Computed values

(100)-oriented orthorhombic HgAg2SI2 surface (Cmc21, no. 36), t_film = 13.6 Å; DFT (LDA); EA 4.55 eV
tetragonal SnPt2Y2 (P4/mbm, no. 127); DFT-r2SCAN; volume per atom 21.9 Å3/atom
Zr2Zn3Ga3 (Pmmm), neutral Zn vacancy (site 1 of 3), 32-atom cell, from the pure elements; DFT-r2SCAN; E_form 1.62 eV
(010)-oriented orthorhombic Ir5Mn surface (Cmmm, no. 65), t_film = 11.4 Å; PBEsol+SOC; net magnetization 0.31 μB per atom
(11-20)-oriented hexagonal CuCoRu2 surface (P-6m2, no. 187), t_film = 6.5 Å; DFT-r2SCAN; net magnetization 0.82 μB per atom
PbRu2ZrO6 (R3), neutral Zr vacancy, 40-atom cell, from the pure elements; DFT-PBEsol (remark: doubtful); E_form 6.05 eV
(100)-oriented tetragonal TaHfVO6 surface (P42nm, no. 102), t_film = 9.5 Å; DFT-PBEsol; net magnetization 0.22 μB per atom
CoCu6Al (R-3m), (11-20) surface, 10.1 Å film; SevenNet-l3i5 (machine-learned potential); surface formation energy 1.55 J/m2
monoclinic SnY4PTe2 (P2/m, no. 10), neutral V_Sn center, cell size N_atoms = 32; DFT (LDA); average DOS within approximately ±0.4 eV of the Fermi level 0.402 states/eV per atom
monoclinic Ga2LaSr (P21/m, no. 11); MACE-MPA-0 (machine-learned potential) (remark: without LO-TO splitting); highest Γ-point phonon frequency 155 1/cm
cubic Rh3La4 (I-43d, no. 220), neutral V_Rh center, cell size N_atoms = 28; DFT-r2SCAN; mean radial shift ⟨Δr⟩ of the defect's first neighbours (negative if inward) 0.021 Å; maximum host-atom displacement 0.127 Å
orthorhombic Bi2CdBa2 (Cmc21, no. 36), neutral V_Ba center (7-fold site), cell size N_atoms = 30; DFT-r2SCAN; mean radial shift ⟨Δr⟩ of the defect's first neighbours (negative if inward) -0.102 Å; maximum host-atom displacement 0.516 Å
(010)-oriented orthorhombic RbH2OF surface (Pnma, no. 62), t_film = 8.3 Å; DFT-HSE06; calculated band-gap energy 6.87 eV
cubic AuIrV6 (Pm-3, no. 200), neutral Au_V center, cell size N_atoms = 32; DFT-r2SCAN; average DOS within approximately ±0.4 eV of the Fermi level 0.976 states/eV per atom
(110)-oriented tetragonal Ni2Pt3Co2Fe surface (P4mm, no. 99), t_film = 7.6 Å; DFT-r2SCAN; surface formation energy 2.21 J/m2
chalcopyrite zinc germanium diarsenide; evGW0@PBEsol; calculated maximum gap around the Fermi energy 0.867 eV; calculated E_LUMO − E_HOMO 0.867 eV [measured: band gap = 1.15 eV (chalcopyrite, at Γ)]
tetragonal Ga2S2Te (I41md, no. 109); DFT-HSE06; ΔE_f -0.68 eV per atom
Ni2InBi3 (P42/mcm); BEEF-vdW; calculated band-gap energy 0.00 eV
(010)-oriented monoclinic Zn4Ba3Ge2 surface (C2/m, no. 12), t_film = 6.6 Å; DFT-PBEsol; WF 3.07 eV
cubic ordered Ta0.25Nb0.75Ru3 (Im-3m, no. 229); revTPSS; average DOS within approximately ±0.4 eV of the Fermi level 1.112 states/eV per atom
orthorhombic CoNb2Si2 (Immm, no. 71); DFT-PBEsol (remark: doubtful: it relaxed to a cell whose proportions differ from the given one's by over 8%); average DOS within approximately ±0.4 eV of the Fermi level 0.616 states/eV per atom; Voigt–Reuss–Hill shear modulus 136.7 GPa; Hill-averaged Young's modulus 340.2 GPa; ν_H 0.244; longitudinal wave speed c_L in a polycrystal 7.488 km/s; v_t (polycrystal) 4.354 km/s
MgZn5S3Te3 (P3m1), neutral Te vacancy (site 2 of 3), 36-atom cell, from the pure elements; DFT-r2SCAN; E_form 3.01 eV
triclinic TaHf4Se10 (P-1, no. 2), Nb_Hf center (site 1 of 2), sublattice concentration 1/8; vdW-DF-cx (remark: doubtful: it includes the strain energy of another functional's geometry); substitutional energy 1.80 eV
orthorhombic CrZr3O (Cmcm, no. 63); DFT-PBEsol; v_t (polycrystal) 3.263 km/s; Debye temperature from elastic wave velocities 430.9 K